Computed values

Q: What does r2SCAN+rVV10 give for the reaction Hf(OtBu)4 → C16H35HfO4* + H* (by C-H scission; Hf(OtBu)4 = tetrakis(tert-butoxo)hafnium) on Mo (110), bare (1.54 nm² supercell)?
A: The dTS(C–H) of the bond cleaved in the reaction is 1.53 Å and the minimum possible magnitude of the transition state's imaginary frequency is 1118 1/cm.